Simulation summary

## Ba8Bi4O17 in Cm, No. 8
DFT-HSE06 results
ΔHf: -2.0 eV atom⁻¹

## CuPt-ordered GaAs0.5P0.5
DFT-r2SCAN results
computed Eg (direct): 1.46 eV
observed: GaAs0.5P0.5 (alloy, F-43m): smallest direct gap 2.04 eV (polycrystal, 1e+17 carriers per cm³, 300 K, electroreflectance)

## trigonal GST-147, scandium interstitial
a hydrogen-like model (on r2SCAN+rVV10's band mass) results
remark: a hydrogen-like estimate
donor ionization energy: 0.00 eV
distance of the deepest charge transition level from the closer band edge: 0.01 eV

## Mo2BC in Cmcm, compare: mixture
PBEsol against the same mixture relaxed again results
PBEsol decomposition energy ΔE_decomp (compound minus competing-phase mixture): 52 meV/atom